Computed values

Calculations on CuSiO3 [P21/m] with PBEsol+DMFT at 600 K, paramagnetic yield a largest DMFT instantaneous on-site magnetic moment (z component) of 0.94 μB and a DMFT long-time local moment along one axis in the paramagnetic state, maximum over sites of 0.86 μB.